[r²SCAN] NbAl3 (I4/mmm), cleavage on the (101) plane, D022 structure (remark: this method missed its lab check; r2SCAN probably overstates the clean faces' magnetism; leaves out plastic flow and lattice trapping): ideally brittle (Griffith) mode I toughness, minimised over crack front orientation = 1.06 MPa m^0.5, Griffith K_Ic for the toughest crack-front direction = 1.08 MPa m^0.5
[r²SCAN] cubic BaSnO3 (Pm-3m), (110) cleavage, cubic perovskite structure (remark: this method missed its lab check; may depend on the slab's thickness; leaves out plastic flow and lattice trapping): Griffith fracture toughness K_Ic = 0.87 MPa m^0.5